Task: estimate the ωB97M-V//ωB97X-D3(BJ) result for TaCl<sub>3</sub>(OH)⁺ → OH⁺ + TaCl<sub>3</sub> (gas phase) (remark: not checked against measurements; a ground state's spin is unsure; spin-contaminated).
Answer: dissociation energy at 0 K 11.00 eV

Task: estimate the ωB97M-V//ωB97X-D3(BJ) result for the gas-phase dissociation Sn(tBu)(NMe2)2⁺ → Sn(NMe2)2⁺ + tBu (remark: not checked against measurements).
Answer: dissociation energy at 0 K 1.75 eV

Q: What does ωB97M-V//ωB97X-D3(BJ) give for AlH<sub>2</sub>Br⁻(g) → AlHBr⁻(g) + H(g) (remark: not checked against measurements)?
A: The dissociation energy at 0 K is 2.41 eV.

Task: estimate the ωB97M-V//ωB97X-D3(BJ) result for the gas-phase dissociation Ir(acac)(C4H6)⁺ → Ir(acac) + 1,3-C4H6⁺ (acac: acetylacetonato, ligand: butadiene) (remark: not checked against measurements).
Answer: dissociation energy at 0 K 5.91 eV

Task: estimate the ωB97M-V//ωB97X-D3(BJ) result for the gas-phase dissociation NiH(dmap)⁻ → NiH⁻ + dmap (dmap: 1-dimethylamino-2-propoxo) (remark: not checked against measurements; a ground state's spin is unsure).
Answer: dissociation energy at 0 K 4.12 eV

Task: estimate the ωB97M-V//ωB97X-D3(BJ) result for the gas-phase dissociation MoO(NMe2)⁻ → Mo(NMe2) + O⁻ (remark: not checked against measurements; unsure, as CCSD(T) disagrees).
Answer: dissociation energy at 0 K 5.93 eV

Task: estimate the ωB97M-V//ωB97X-D3(BJ) result for the gas-phase dissociation MoHF5⁺ (rearranged) → MoF5⁺ + H (remark: not checked against measurements).
Answer: dissociation energy at 0 K 3.41 eV

Q: What does ωB97M-V//ωB97X-D3(BJ) give for the gas-phase dissociation Co2(CO)8⁻ (rearranged) → Co(CO)4⁻ + Co(CO)4 (remark: not checked against measurements; the double hybrid and the other functionals disagree; spin-contaminated)?
A: The dissociation energy at 0 K is 0.32 eV.